Computed values

- Ga3SbNAs3 [Amm2, No. 38]: r²SCAN DOS within ~0.2 eV of EF 0.327 states/eV per atom
- NiRh3Al8 [Pm-3m]: GGA-PBEsol min. optical phonon freq. at Γ (imag. as negative) 127.0 cm-1
- RbLiGeF6 [P312]: SCAN+rVV10 average electron effective mass 0.67 mₑ
- YCo2P2 [I4/mmm, No. 139], (100) in-plane biaxial strain of -0.8%: r²SCAN (remark: without LO-TO splitting) top zone-centre optical mode 398 cm-1
- InB3P2As2 [P3m1, No. 156]: HSE DOS within ~0.2 eV of EF 0.167 states/eV per atom, elastic stiffness coefficient c11 203.0 GPa, elastic stiffness coefficient c12 78.53 GPa, elastic stiffness coefficient c13 4.17 GPa, elastic stiffness coefficient c33 61.98 GPa, elastic stiffness coefficient c44 -7.66 GPa
- VFeSb [P63/mmc, No. 194], uniaxial strain ε = +3% along [1-100]: r²SCAN (remark: doubtful: the cells may be in different spin or electronic states, so their differences needn't come from the stated change) magnetic moment 1.22 μ_B/atom
- Ga2GeSe [I-42d]: r²SCAN atomic volume 23.8 Å^3/atom
- YAuSe2 [C2/m, No. 12]: HSE atomic volume 30.5 Å^3/atom
- Ni4Ag [C2/m, No. 12]: HSE computed bandgap energy 0.00 eV
- Ag2MgGeTe4 [I-4, No. 82]: PET-MAD-S 1.6 (machine-learned potential) atomic volume 31.9 Å^3/atom
- MgMn2HgTe4 [Pm, No. 6]: BLYP (remark: not the ground state) DOS within ~0.2 eV of EF 0.080 states/eV per atom, degree of spin polarisation around EF -7.29 %, maximum atom-resolved spin moment 4.250 μB
- Mo3SSe3Te2 [P3m1, No. 156], at the lattice parameters of Zr3SSe3Te2: r²SCAN magnetic moment 0.67 μ_B/atom
- Ba2CaB2Te2Se4 [P-1, No. 2]: r²SCAN atomic volume 30.9 Å^3/atom
- emplectite (CuBiS2): HSE computed min. direct gap 1.479 eV; vs experimental value: band gap 1.65 eV (approximate value)
- ordered Zr0.25Ti0.75Cu [P4mm, No. 99]: PET-MAD-S 1.6 (machine-learned potential) (remark: without LO-TO splitting) top zone-centre optical mode 279 cm-1
- Cs3RbCu2P2 [Pm, No. 6]: GGA-PBEsol average electron effective mass 0.38 mₑ